Crystal, Symmetry, System, Theory, Mean Fermi velocity [×10⁵ m/s]
Ca2MgPt2, Immm, "r²SCAN geometry, a < b < c setting", hybrid DFT (HSE06), 8.73